Relaxed structures from a DFT study of Mg on In's site next to P on In's site in InP (F-43m)

They can include metastable forms and reference structures, such as a clean host or a free molecule. Learned potentials proposed many of the starting structures, and made any amorphous part.

A periodic cell (In126MgP129, charge +1), relaxed in r2SCAN:
256
Lattice="-11.8135 11.8135 11.8135 11.8135 -11.8135 11.8135 11.8135 11.8135 -11.8135" pbc="T T T"
P 13.254 10.365 -10.33
In 8.894 11.84 -8.881
In 11.847 8.881 -8.839
P 7.384 7.385 -7.381
P 13.289 7.377 -7.365
P 10.335 10.34 -7.382
P 7.388 13.281 -7.389
In 11.812 5.903 -5.894
In 17.716 5.908 -5.909
In 8.866 8.865 -5.905
In 5.914 11.812 -5.911
P 13.293 4.425 -4.424
P 4.433 7.387 -4.433
P 10.33 7.378 -4.424
P 7.384 10.338 -4.428
P 4.431 13.286 -4.427
In 11.814 2.951 -2.951
In 2.958 5.914 -2.951
In 8.847 5.895 -2.955
In 14.783 5.891 -2.951
In 5.909 8.861 -2.954
In 11.815 8.861 -2.957
In 2.954 11.803 -2.955
In 8.849 11.828 -2.956
In 5.879 14.795 -2.957
P 7.38 1.478 -1.475
P 13.29 1.477 -1.473
P 4.432 4.436 -1.472
P 10.333 4.427 -1.478
P 16.269 4.407 -1.479
P 1.481 7.386 -1.47
P 7.383 7.383 -1.478
P 13.297 7.377 -1.483
P 4.431 10.334 -1.474
P 10.332 10.344 -1.484
P 1.477 13.28 -1.473
P 7.363 13.311 -1.479
P 4.376 16.297 -1.487
In 5.907 0.015 0.015
In 11.813 0.012 0.012
In 14.78 2.944 -0.002
In 2.943 2.952 -0.014
In 8.857 2.958 0.004
In 0.003 5.903 0.004
In 5.911 5.909 0.004
In 11.817 5.903 -0.011
In 2.964 8.855 0.012
In 8.859 8.865 -0.011
In -0.003 11.803 0.004
In 5.9 11.82 -0.003
In 2.941 14.777 -0.009
P 22.181 1.412 1.413
P 1.466 16.299 1.426
P 4.378 19.207 1.423
P 7.38 -1.476 1.478
P 13.29 -1.474 1.477
P 4.42 1.482 1.482
P 10.336 1.494 1.495
P 16.264 1.467 1.467
P 1.475 4.424 1.48
P 7.388 4.436 1.489
P 13.293 4.426 1.472
P -1.478 7.382 1.479
P 4.448 7.383 1.498
P 10.335 7.381 1.466
P 1.479 10.333 1.48
P 7.381 10.338 1.474
P -1.476 13.288 1.48
P 4.421 13.304 1.469
P 7.371 16.252 1.468
P -1.469 19.209 1.503
In 14.78 -0.003 2.944
In -0.026 2.911 2.911
In 17.735 2.947 2.947
In 14.782 5.893 2.935
In 11.813 8.86 2.923
In 2.95 11.819 2.947
In 8.847 11.828 2.938
In -0.003 14.796 2.929
In 5.9 14.776 2.947
In 2.943 17.737 2.95
In 11.814 -2.951 2.951
In 2.943 -0.015 2.952
In 8.857 0.004 2.959
In 5.902 2.954 2.954
In 11.818 2.974 2.974
In -2.951 5.897 2.951
In 2.951 5.9 2.954
In 8.868 5.914 2.957
In -0.001 8.856 2.954
In 5.929 8.863 2.977
In -2.959 11.811 2.961
In -2.96 17.716 2.966
P 13.293 -4.424 4.426
P 4.432 -1.472 4.436
P 10.333 -1.479 4.428
P 16.269 -1.479 4.407
P 1.475 1.48 4.424
P 7.388 1.489 4.436
P 13.293 1.471 4.426
P -1.472 4.415 4.415
P 4.439 4.437 4.437
P 16.249 4.425 4.425
P -4.428 7.385 4.43
P 1.476 7.381 4.429
P 13.29 7.384 4.406
P -1.475 10.338 4.43
P 4.427 10.338 4.428
P 10.338 10.336 4.409
P 1.476 13.311 4.411
P 7.381 13.298 4.427
P -1.478 16.243 4.434
P 4.422 16.252 4.419
P 10.346 4.474 4.474
P 7.432 7.391 4.478
In 11.812 -5.894 5.904
In 17.716 -5.91 5.908
In 2.958 -2.951 5.914
In 8.847 -2.956 5.896
In 14.783 -2.951 5.891
In 0.003 0.003 5.904
In 5.911 0.004 5.909
In 11.817 -0.011 5.903
In 14.782 2.935 5.893
In -2.951 2.95 5.898
In 2.951 2.953 5.901
In 8.868 2.956 5.914
In -5.892 5.896 5.896
In -0.003 5.896 5.896
In 5.909 5.914 5.914
In 11.876 5.926 5.926
In 14.73 8.802 5.942
In -2.946 8.858 5.908
In 2.944 8.862 5.904
In 8.884 8.921 5.933
In -5.917 11.805 5.92
In 0.001 11.826 5.896
In 5.892 11.827 5.895
In 11.748 11.786 5.945
In -2.96 14.762 5.91
In 2.954 14.773 5.904
P 7.384 -7.381 7.385
P 13.289 -7.366 7.378
P 4.433 -4.433 7.387
P 10.33 -4.425 7.379
P 1.481 -1.47 7.386
P 7.383 -1.478 7.383
P 13.297 -1.484 7.377
P -1.478 1.479 7.383
P 4.448 1.498 7.383
P 10.335 1.465 7.381
P -4.428 4.43 7.385
P 1.476 4.429 7.381
P 13.29 4.406 7.384
P 7.432 4.478 7.391
P -7.365 7.387 7.387
P -1.471 7.381 7.381
P 4.421 7.382 7.382
P -4.424 10.338 7.385
P 1.472 10.344 7.379
P 7.363 10.338 7.385
P -1.476 13.291 7.383
P 4.432 13.294 7.386
P -4.451 16.224 7.386
P 10.507 7.536 7.536
P 13.112 10.161 7.563
In 14.73 5.942 8.802
In 8.912 11.764 8.81
In 11.847 -8.84 8.882
In 8.866 -5.905 8.865
In 5.909 -2.955 8.861
In 11.815 -2.957 8.861
In 2.964 0.012 8.855
In 8.859 -0.011 8.865
In 11.813 2.923 8.86
In -0.001 2.954 8.857
In 5.929 2.976 8.863
In -2.946 5.908 8.859
In 2.944 5.904 8.862
In 8.884 5.933 8.921
In -5.888 8.868 8.868
In 0 8.862 8.863
In 5.88 8.86 8.86
P 11.789 8.852 8.852
In -2.949 11.818 8.865
In 2.949 11.815 8.859
In -5.939 14.744 8.864
In 5.947 14.733 8.865
In -8.911 11.823 8.955
P 13.112 7.563 10.161
P 10.539 10.152 10.152
P 10.335 -7.382 10.34
P 7.384 -4.428 10.338
P 4.431 -1.474 10.334
P 10.332 -1.484 10.344
P 1.479 1.479 10.334
P 7.381 1.474 10.338
P -1.475 4.43 10.339
P 4.427 4.428 10.338
P 10.338 4.409 10.336
P -4.424 7.385 10.338
P 1.472 7.379 10.344
P 7.363 7.385 10.338
P -7.377 10.337 10.337
P -1.473 10.344 10.344
P 4.426 10.34 10.34
P 7.453 13.239 10.331
P 13.254 -10.33 10.366
In 8.894 -8.881 11.84
In 5.914 -5.911 11.812
In 2.954 -2.955 11.803
In 8.849 -2.956 11.829
In -0.003 0.004 11.803
In 5.9 -0.003 11.82
In 2.95 2.947 11.82
In 8.847 2.938 11.828
In -2.959 2.961 11.811
In -5.917 5.92 11.805
In 0.001 5.895 11.827
In 5.892 5.894 11.827
In 11.748 5.945 11.786
In 8.911 8.81 11.765
In -2.949 8.865 11.818
In 2.949 8.858 11.815
In -8.911 8.955 11.824
Mg -11.772 11.776 11.777
In 5.932 11.802 11.802
P 7.453 10.33 13.239
P 7.388 -7.389 13.281
P 4.431 -4.428 13.286
P 1.477 -1.474 13.281
P 7.363 -1.479 13.311
P -1.476 1.48 13.288
P 4.421 1.469 13.304
P 1.476 4.411 13.312
P 7.381 4.427 13.298
P -1.476 7.383 13.292
P 4.431 7.386 13.294
In -5.939 8.864 14.744
In 5.947 8.864 14.734
In 5.879 -2.957 14.795
In 2.941 -0.009 14.777
In -0.003 2.929 14.796
In 5.9 2.947 14.776
In -2.96 5.909 14.762
In 2.954 5.904 14.773
P -1.478 4.434 16.243
P -4.451 7.385 16.224
P 4.376 -1.487 16.297
P 1.466 1.426 16.299
P 7.371 1.467 16.252
P 4.422 4.419 16.252
In 2.943 2.949 17.737
In -2.96 2.966 17.716
P 4.378 1.423 19.207
P -1.469 1.503 19.21

A periodic cell (In126MgP129, net moment 1 μB), relaxed in r2SCAN:
256
Lattice="-11.8135 11.8135 11.8135 11.8135 -11.8135 11.8135 11.8135 11.8135 -11.8135" pbc="T T T"
In 11.848 8.866 -8.868
P 7.381 7.381 -7.382
P 13.298 7.379 -7.379
P 10.355 10.329 -7.391
P 7.431 13.277 -7.432
In 11.81 5.905 -5.906
In 8.861 8.859 -5.91
In 5.931 11.812 -5.931
P 7.373 4.424 -4.419
P 13.288 4.428 -4.429
P 4.421 7.364 -4.421
P 10.333 7.383 -4.429
P 7.384 10.332 -4.432
In 17.695 2.97 -2.97
In 8.852 5.902 -2.954
In 14.759 5.91 -2.953
In 5.902 8.849 -2.956
In 11.81 8.861 -2.952
In 2.964 11.817 -2.965
In 8.858 11.81 -2.951
In 5.908 14.77 -2.96
In 2.956 17.738 -2.955
In 2.944 5.878 -2.942
P 7.376 1.474 -1.475
P 13.283 1.473 -1.475
P 19.163 1.488 -1.487
P 4.369 4.351 -1.463
P 10.333 4.429 -1.477
P 16.234 4.434 -1.472
P 1.48 7.385 -1.479
P 7.356 7.356 -1.472
P 13.287 7.386 -1.475
P 4.43 10.335 -1.482
P 10.329 10.33 -1.473
P 1.483 13.29 -1.483
P 7.382 13.292 -1.48
P 4.431 16.249 -1.482
P 1.488 19.215 -1.459
In 11.805 -0.005 0.003
In 17.697 0.005 -0.004
In 2.87 2.871 0.035
In 8.853 2.946 -0.005
In 14.755 2.953 0.001
In 5.866 5.859 -0.007
In 11.808 5.905 -0.002
In 8.843 8.843 -0.005
In 2.955 8.862 0
In 0.004 11.817 0.001
In 5.904 11.814 -0.005
In 11.816 11.809 0
In 2.955 14.771 -0.005
In 0.009 17.725 -0.006
P 22.227 1.384 1.283
P 7.393 -1.477 1.483
P 13.285 -1.482 1.482
P 19.179 -1.471 1.472
P 4.431 1.453 1.474
P 10.338 1.484 1.482
P 16.234 1.478 1.481
P 1.471 4.443 1.471
P 7.379 4.425 1.477
P 13.286 4.432 1.478
P 19.21 4.415 1.474
P -1.479 7.39 1.48
P 4.43 7.378 1.473
P 10.331 7.38 1.474
P 1.48 10.338 1.479
P 7.377 10.333 1.47
P -1.481 13.287 1.48
P 4.428 13.29 1.473
P 1.477 16.244 1.476
P -1.457 19.204 1.483
P 4.438 19.186 1.488
In 2.96 -0.025 2.945
In 20.716 -0.041 2.906
In 0.04 2.906 2.899
In 5.9 2.946 2.945
In 8.858 11.81 2.943
In 5.905 14.765 2.949
In 11.813 -2.964 2.963
In 17.712 -2.961 2.96
In 8.864 0.002 2.956
In 14.758 -0.003 2.958
In 17.723 2.947 2.951
In 11.808 2.967 2.966
In -2.949 5.903 2.951
In 2.959 5.911 2.959
In 8.855 5.907 2.955
In 14.766 5.904 2.955
In 0 8.867 2.957
In 5.91 8.856 2.954
In 11.813 8.856 2.95
In -2.966 11.819 2.966
In 2.959 11.814 2.958
In -0.004 14.768 2.951
In -2.952 17.725 2.952
In 2.958 17.715 2.955
P 7.39 -4.433 4.432
P 13.29 -4.444 4.442
P 4.438 -1.485 4.434
P 10.341 -1.474 4.432
P 16.241 -1.479 4.432
P 1.484 1.458 4.421
P 7.384 1.482 4.431
P 13.288 1.482 4.433
P -1.466 4.376 4.378
P 4.433 4.429 4.43
P 16.252 4.427 4.427
P -4.426 7.377 4.427
P 1.476 7.382 4.43
P 7.39 7.389 4.44
P 13.292 7.383 4.429
P -1.483 10.337 4.432
P 4.437 10.334 4.436
P 10.33 10.336 4.417
P 1.472 13.289 4.428
P 7.38 13.285 4.423
P -1.481 16.244 4.431
P 4.43 16.237 4.432
P 10.339 4.454 4.451
In 5.903 -5.903 5.901
In 2.958 -2.955 5.91
In 8.864 -2.951 5.905
In 14.767 -2.964 5.914
In 0.001 -0.001 5.911
In 5.911 0.002 5.908
In 11.814 0.002 5.91
In -2.946 2.944 5.898
In 2.954 2.952 5.901
In 8.86 2.963 5.91
In 14.767 2.96 5.907
In -5.911 5.914 5.911
In -0.001 5.878 5.879
In 5.911 5.909 5.909
In 11.813 5.945 5.937
In -2.965 8.864 5.911
In 2.955 8.859 5.911
In 8.875 8.866 5.915
In 14.745 8.876 5.919
In -0.007 11.815 5.906
In 5.918 11.812 5.916
In 11.829 11.786 5.897
In -2.966 14.766 5.908
In 2.947 14.765 5.904
In -5.91 17.709 5.91
In -5.955 11.841 5.957
P 4.431 -4.431 7.388
P 10.343 -4.427 7.379
P 1.478 -1.477 7.385
P 7.387 -1.477 7.385
P 13.293 -1.475 7.383
P -1.476 1.473 7.385
P 4.432 1.481 7.383
P 10.337 1.481 7.384
P 16.261 1.476 7.363
P -4.424 4.424 7.369
P 1.479 4.427 7.379
P 7.392 4.445 7.394
P 13.292 4.439 7.387
P -7.382 7.395 7.382
P -1.476 7.365 7.36
P 4.441 7.389 7.39
P 10.352 7.443 7.446
P -4.443 10.336 7.385
P 1.471 10.334 7.38
P 7.409 10.345 7.407
P -1.483 13.29 7.383
P 4.422 13.284 7.379
P -7.455 13.253 7.457
In 8.842 -5.882 8.843
In -0.008 8.849 8.849
In -5.935 14.733 8.838
In 11.757 -8.879 8.882
In 5.902 -2.947 8.861
In 11.816 -2.95 8.861
In 2.954 0.004 8.862
In 8.862 0.003 8.862
In 0.004 2.951 8.863
In 5.91 2.962 8.861
In 11.817 2.957 8.859
In -2.952 5.903 8.854
In 2.957 5.909 8.859
In 8.874 5.923 8.87
In -5.924 8.879 8.888
In 5.918 8.868 8.869
In 11.892 8.941 8.88
Mg -8.922 11.781 8.927
In -2.965 11.811 8.859
In 2.943 11.811 8.859
In 8.864 11.88 8.854
In -0.007 14.765 8.859
P 10.321 -7.348 10.325
P 7.377 -4.422 10.341
P 4.428 -1.473 10.339
P 10.339 -1.474 10.339
P 1.483 1.481 10.341
P 7.383 1.479 10.337
P -1.476 4.428 10.333
P 10.341 4.432 10.34
P 4.451 4.453 10.341
P -4.425 7.378 10.329
P 1.474 7.381 10.332
P -1.478 10.332 10.33
P 4.422 10.335 10.335
P -7.4 10.353 10.328
P 7.443 7.443 10.354
P 10.452 10.556 10.446
P 11.742 -11.732 11.774
In 8.844 -8.842 11.753
In 5.909 -5.91 11.815
In 11.807 -5.888 11.81
In 2.956 -2.956 11.816
In 8.857 -2.945 11.817
In 5.906 0.004 11.817
In -2.951 2.951 11.812
In 2.968 2.965 11.814
In 8.862 2.954 11.815
In -5.899 5.907 11.811
In -0.001 5.904 11.812
In 5.94 5.939 11.814
In -8.814 8.875 11.812
In -2.955 8.857 11.811
In 2.945 8.858 11.814
In -5.911 11.777 11.795
In 8.922 8.926 11.855
P 4.435 -4.433 13.295
P 1.48 -1.479 13.291
P 7.38 -1.474 13.294
P -1.474 1.475 13.287
P 4.432 1.48 13.292
P -4.426 4.426 13.29
P 1.478 4.431 13.287
P 7.387 4.434 13.291
P -1.474 7.383 13.289
P 4.429 7.385 13.288
P -10.342 10.352 13.258
In 5.903 -2.948 14.777
In 2.956 -0.001 14.774
In 0.009 2.946 14.767
In 5.906 2.956 14.775
In -2.949 5.906 14.764
In 2.955 5.901 14.77
In -5.897 8.856 14.765
P 1.48 1.478 16.246
P -1.471 4.43 16.238
P 4.422 4.426 16.25
P 4.43 -1.474 16.254
P 7.364 1.47 16.261
In 2.98 2.921 17.747
In -2.962 2.963 17.7
In 0.007 5.881 17.74
P 1.501 -1.436 19.197
P -1.478 1.482 19.16
P -4.435 4.433 19.191
P 1.47 4.385 19.225
P 1.242 1.33 22.274

A periodic cell (In126MgP129, charge -1), relaxed in r2SCAN:
256
Lattice="-11.8135 11.8135 11.8135 11.8135 -11.8135 11.8135 11.8135 11.8135 -11.8135" pbc="T T T"
In 8.921 11.749 -8.902
P 7.385 7.382 -7.382
P 13.298 7.376 -7.376
P 10.381 10.304 -7.402
P 7.438 13.273 -7.439
In 11.814 5.91 -5.91
In 8.876 8.862 -5.921
In 5.937 11.816 -5.935
P 4.448 13.289 -4.45
P 7.37 4.422 -4.416
P 13.285 4.428 -4.427
P 4.428 7.371 -4.422
P 10.333 7.381 -4.427
P 7.39 10.332 -4.438
In 11.806 2.951 -2.953
In 17.704 2.961 -2.96
In 8.851 5.901 -2.954
In 14.76 5.907 -2.952
In 5.908 8.854 -2.959
In 11.813 8.862 -2.957
In 2.965 11.818 -2.963
In 8.86 11.81 -2.954
In 5.909 14.771 -2.958
In 2.95 5.884 -2.944
In 2.952 17.747 -2.938
P 7.37 1.471 -1.471
P 13.285 1.474 -1.475
P 19.174 1.486 -1.487
P 4.364 4.352 -1.458
P 10.33 4.427 -1.474
P 16.234 4.433 -1.472
P 1.48 7.383 -1.476
P 7.356 7.357 -1.472
P 13.286 7.385 -1.475
P 4.432 10.335 -1.482
P 10.329 10.329 -1.474
P 1.483 13.291 -1.481
P 7.383 13.29 -1.48
P 4.433 16.247 -1.48
P 1.511 19.223 -1.433
In 11.803 -0.002 0.001
In 17.708 0.013 -0.011
In 8.847 2.944 -0.004
In 14.76 2.952 0.003
In 5.864 5.857 -0.009
In 11.808 5.904 -0.001
In 8.844 8.843 -0.004
In 2.954 8.86 0
In 0.001 11.818 0
In 5.904 11.815 -0.004
In 11.812 11.811 0
In 2.953 14.776 -0.001
In 0.009 17.74 -0.004
In 2.875 2.868 0.058
P 7.383 -1.477 1.484
P 13.286 -1.476 1.477
P 4.415 1.431 1.499
P 10.335 1.483 1.483
P 16.238 1.477 1.482
P 1.469 4.449 1.478
P 7.371 4.419 1.479
P 13.285 4.43 1.479
P -1.479 7.389 1.482
P 4.43 7.377 1.474
P 10.33 7.378 1.476
P 1.476 10.338 1.477
P 7.377 10.333 1.471
P -1.481 13.288 1.483
P 4.427 13.291 1.474
P 1.478 16.25 1.479
P -1.433 19.213 1.509
P 4.433 19.189 1.488
In 2.898 -0.128 2.885
In 0.065 2.89 2.916
In 5.887 2.931 2.944
In 8.858 11.808 2.947
In 0.138 20.733 2.889
In 11.81 -2.955 2.955
In 17.719 -2.959 2.958
In 8.855 -0.001 2.954
In 14.76 -0.001 2.958
In 17.724 2.949 2.954
In 11.806 2.964 2.966
In -2.951 5.904 2.956
In 2.958 5.909 2.961
In 8.851 5.9 2.952
In 14.764 5.904 2.958
In -0.003 8.865 2.959
In 5.909 8.854 2.953
In 11.811 8.855 2.954
In -2.966 11.82 2.968
In 2.952 11.816 2.953
In -0.001 14.774 2.951
In 5.907 14.766 2.951
In -2.937 17.734 2.95
In 2.965 17.72 2.963
P 7.392 -4.436 4.436
P 13.293 -4.43 4.429
P 4.436 -1.486 4.434
P 10.338 -1.473 4.432
P 16.245 -1.477 4.432
P 1.512 1.432 4.416
P 7.383 1.481 4.434
P 13.288 1.482 4.435
P -1.462 4.374 4.376
P 4.432 4.426 4.432
P 16.249 4.427 4.433
P -4.428 7.38 4.433
P 1.474 7.382 4.433
P 7.388 7.384 4.438
P 13.29 7.382 4.431
P -1.485 10.336 4.436
P 4.426 10.332 4.427
P 10.331 10.335 4.421
P 1.471 13.289 4.429
P 7.381 13.287 4.424
P -1.482 16.242 4.435
P 4.433 16.233 4.437
P 10.338 4.452 4.452
P -4.452 13.283 4.45
In 5.908 -5.909 5.908
In 2.964 -2.963 5.905
In 8.861 -2.951 5.907
In 14.77 -2.96 5.913
In 0.002 -0.002 5.895
In 5.902 -0.004 5.901
In 11.812 0.002 5.91
In -2.943 2.942 5.894
In 2.952 2.938 5.895
In 8.858 2.96 5.911
In 14.764 2.963 5.913
In -5.914 5.916 5.917
In -0.006 5.876 5.88
In 5.908 5.905 5.909
In 11.809 5.944 5.941
In -2.971 8.868 5.92
In 2.953 8.858 5.913
In 8.872 8.861 5.914
In 14.742 8.876 5.925
In -0.008 11.816 5.909
In 5.903 11.814 5.901
In 11.819 11.794 5.91
In -2.967 14.766 5.911
In 2.947 14.765 5.908
In -5.905 17.713 5.908
In -5.96 11.843 5.963
P 4.434 -4.435 7.393
P 10.341 -4.425 7.38
P 1.479 -1.48 7.38
P 7.384 -1.474 7.385
P 13.293 -1.475 7.384
P -1.473 1.471 7.382
P 4.435 1.479 7.386
P 10.337 1.481 7.387
P -4.423 4.422 7.368
P 1.479 4.422 7.375
P 7.392 4.445 7.396
P 13.293 4.444 7.394
P -7.384 7.395 7.388
P -1.478 7.365 7.363
P 4.437 7.384 7.391
P 10.354 7.443 7.448
P -4.453 10.335 7.395
P 1.47 10.334 7.383
P 7.378 10.336 7.376
P -1.486 13.288 7.387
P 4.422 13.285 7.381
In 8.852 11.833 8.842
In -5.942 14.732 8.843
In 11.818 -8.854 8.858
In 8.851 -5.891 8.853
In 11.817 -2.953 8.862
In 5.904 -2.948 8.861
In 2.952 0 8.857
In 8.86 0.002 8.862
In 0.003 2.949 8.859
In 5.911 2.959 8.862
In 11.817 2.96 8.862
In -2.955 5.902 8.856
In 2.953 5.903 8.857
In 8.875 5.925 8.872
In -0.01 8.849 8.852
In -5.942 8.883 8.908
In 5.918 8.864 8.867
In 11.906 8.928 8.898
Mg -8.927 11.764 8.938
In -2.972 11.811 8.863
In 2.946 11.81 8.86
P 10.325 -7.361 10.322
P 7.378 -4.421 10.341
P 4.427 -1.473 10.339
P 10.338 -1.476 10.339
P 1.483 1.48 10.34
P 7.385 1.479 10.34
P -1.475 4.426 10.333
P 10.343 4.434 10.343
P 4.449 4.451 10.342
P -4.427 7.376 10.331
P 1.474 7.38 10.333
P -1.482 10.331 10.333
P 4.425 10.334 10.336
P 7.443 7.443 10.356
P -7.421 10.334 10.355
P 10.426 10.511 10.423
P 11.038 -11.025 11.063
In 8.831 -8.829 11.793
In 5.894 -5.894 11.814
In 11.797 -5.899 11.804
In 2.949 -2.95 11.816
In 8.857 -2.948 11.82
In 5.905 0.003 11.817
In -2.953 2.952 11.814
In 2.966 2.962 11.814
In 8.864 2.958 11.816
In -5.909 5.916 11.817
In -0.003 5.905 11.814
In 5.942 5.939 11.812
In -2.965 8.859 11.815
In 2.948 8.859 11.813
In -5.934 11.78 11.796
In -8.882 8.942 11.917
In 8.935 8.91 11.872
P 10.401 -10.399 13.133
P -10.473 10.473 13.143
P 7.367 -7.367 13.296
P 4.424 -4.423 13.299
P 1.475 -1.475 13.294
P 7.379 -1.474 13.296
P -1.476 1.476 13.29
P 4.432 1.48 13.294
P -4.43 4.428 13.288
P 1.478 4.43 13.288
P 7.392 4.439 13.293
P -1.477 7.384 13.288
P 4.431 7.385 13.287
P 7.368 10.34 13.284
In 5.902 -2.946 14.782
In 2.955 0 14.778
In 0.009 2.946 14.772
In 5.912 2.959 14.772
In -2.952 5.904 14.765
In 2.957 5.902 14.767
In -5.905 8.848 14.772
P 1.479 1.476 16.25
P -1.473 4.43 16.238
P 4.428 4.428 16.245
P 4.428 -1.474 16.258
In 2.985 2.925 17.742
In -2.952 2.953 17.712
In 0.003 5.903 17.72
P 1.495 -1.442 19.197
P -1.475 1.484 19.176
P -4.431 4.429 19.196
P 1.485 4.428 19.185
P 4.349 1.438 19.276
P 1.28 1.363 22.257
